Computed values

| formula | symmetry | functional | remark | total magnetic moment per atom [μB/atom] |
|---|---|---|---|---|
| Ac2BiSb | R-3m | r2SCAN+rVV10 | - | 0.00 |
| thallium(III) bromide | I4132 | DFT-r2SCAN | - | 0.00 |
| LaIrB | P213 | DFT-PBE | - | 0.00 |
| chromium sulfide chloride | F-43m | r2SCAN+rVV10 | - | 0.00 |
| Na3V2Te2O12 | P1 | DFT-r2SCAN | - | 0.05 |
| Co3Zn | P63/mmc | DFT-r2SCAN | - | 1.34 |
| Rb2Fe5O8 | C2 | DFT-r2SCAN | - | 0.27 |
| Sc2Ti2B5C | Cmcm | DFT-r2SCAN | - | 0.00 |
| ScFe2Sn2 | Pbcm | DFT-PBE | - | 0.00 |
| Yb5Ag3 | I4/mcm | DFT-r2SCAN | - | 0.00 |
| C2N3Br3 | P21 | r2SCAN+D4 | - | 0.00 |
| NaNdFeWO6 | P21 | r2SCAN+U | 4f moments left out | 0.00 |
| Li2LaMg | F-43m | DFT-r2SCAN | - | 0.00 |
| nickel phosphorus triselenide | C2/m | r2SCAN+rVV10 | - | 0.00 |
| KPdO2(NO3) | P3 | r2SCAN+rVV10 | - | 0.00 |
| RbKCl | R3m | r2SCAN+rVV10 | - | 0.00 |
| Li3Co2O6 | Fdd2 | r2SCAN+U | the magnetic order is undecided | 0.09 |
| CsLiSO3·2H2O | Cm | DFT-r2SCAN | - | 0.00 |
| K5Na3Pt4As8 | Amm2 | r2SCAN+rVV10 | - | 0.00 |
| Rh3Zn5 | Cmmm | r2SCAN+rVV10 | - | 0.00 |
| MnCoSb2 | P-3m1 | DFT-PBE | - | 1.02 |
| MgSO4 | Cmcm | DFT-r2SCAN | - | 0.00 |
| Li2HgSc2Te5 | P3m1 | r2SCAN+rVV10 | - | 0.00 |
| Cs2TlAgBr6 | Fm-3m | r2SCAN+rVV10 | - | 0.00 |